First-principles data

- transition-state structure for the Si(CH₃)₃(OOSi(OSiH₃)₃) + HCl channel of the gas-phase SiCl(CH₃)₃ + Si(OOH)(OSiH₃)₃ reaction, singlet path; second reactant: a molecular model of a hydroperoxide; surface modeled: silica: ωB97X-D3(BJ) r(Si–Cl) for the bond being broken 2.44 Å, Mayer bond order of the scissile silicon–chlorine bond 0.64, r(H–O) for the bond being broken 1.00 Å, Mayer bond order of the scissile hydrogen–oxygen bond 0.82, forming Si–O bond length 2.06 Å, Mayer bond order of the developing silicon–oxygen bond 0.44